crystal, space group, functional, longitudinal speed of sound in a polycrystal [km/s], transverse speed of sound in a polycrystal [km/s], elastic Debye temperature [K]
In3Al2GaAs3Sb3, P31m, SevenNet-l3i5 (machine-learned potential), 3.869, 2.003, 215.3